Task: estimate the DFT-LDA result for a substitutional Bi impurity at the Se site (next to 1 Pt and 2 Sn) in VSn2PtSe8 (No. 10) (1 out of 16) (remark: doubtful: it includes the strain energy of another functional's geometry).
Answer: energy of substitution 0.9 eV